HfS₃ (hafnium trisulfide) (space group P2₁/m), two-dimensional structure, 2L
functional: LAK
conduction band minimum below the vacuum level: 4.7 eV

HfZrC2 (space group R-3m), neutral Hf vacancy, 28-atom cell, from the pure elements
functional: MACE-MPA-0 (machine-learned potential)
energy of formation: 8.2 eV

As1 P1 Ta2 (space group Imm2)
functional: r2SCAN meta-GGA
near-Fermi-level density of states (DOS, window half-width ≈ 0.4 eV): 0.175 states/eV per atom

1T-titanium disulfide, substitutional scandium impurity at the titanium site (Sc_Ti), 11.1% Sc doping, +3% biaxial strain in the (0001) plane
functional: DFT-LDA
near-Fermi-level density of states (DOS, window half-width ≈ 0.4 eV): 0.188 states/eV per atom

Hg2 S1 Te1 (space group R3m), (112̄0) surface, d_slab = 4.3 Å
functional: DFT (PBE)
conduction band minimum below the vacuum level: 3.9 eV

Pt2 S2 Sn1 Te4, two-dimensional structure
functional: DFT-LDA
ionisation energy: 5.5 eV

Al1 Ga1 P1 Sb1 (space group R3m)
functional: DFT (PBE)
remark: doubtful: it includes the strain energy of another functional's geometry
E_f: -0.3 eV atom⁻¹

Ge1 N8 Si5 (space group Pm)
functional: HSE06@PBE
calculated largest spacing between adjacent energy levels near the Fermi level: 5.603 eV
calculated energy of the lowest unoccupied state relative to the highest occupied state: 5.603 eV

As2 Mg1 Sn1 (space group R3m), (112̄0) surface, d_slab = 4.3 Å
functional: DFT (PBEsol)
surface energy per unit area: 0.5 J/m²

ferroelectric LiNbO3 (space group R3c), neutral Li vacancy, 40-atom cell
functional: DFT (PBEsol)
total spin magnetic moment of the cell: 0.999 μB
largest atomic spin magnetic moment: 0.093 μB

Al2 Ga1 In1 N4 (space group P222₁), neutral gallium on the aluminum site (Ga_Al) (site 2 of 2), supercell of 32 atoms
functional: revTPSS
calculated largest spacing between adjacent energy levels near the Fermi level: 1.638 eV
calculated energy of the lowest unoccupied state relative to the highest occupied state: 1.638 eV

pyrite-type tin dioxide (space group Pa3̄)
functional: DFT-LDA
remark: doubtful: it includes the strain energy of another functional's geometry
E_f: -1.9 eV atom⁻¹
observed: SnO2 (rutile, P42/mnm): formation enthalpy -138.8 kcal/mol

TiVO4 (space group P-421m)
functional: DFT (PBEsol)
near-Fermi-level density of states (DOS, window half-width ≈ 0.4 eV): 0.394 states/eV per atom
spin polarization P close to the Fermi level: 81.08 %
largest atomic spin magnetic moment: 0.725 μB

PdSi (palladium monosilicide) (space group P2₁3)
functional: DFT (PBEsol)
near-Fermi-level density of states (DOS, window half-width ≈ 0.2 eV): 0.330 states/eV per atom

Al2 Ga2 Sr1 (space group Imm2), neutral gallium interstitial (Gaᵢ), supercell of 25 atoms
functional: DFT (PBEsol)
near-Fermi-level density of states (DOS, window half-width ≈ 0.4 eV): 0.308 states/eV per atom

Ni1 Si1 V1 (space group F4̄3m), (110) surface, d_slab = 5.7 Å
functional: DFT (PBEsol)
workfunction: 4.7 eV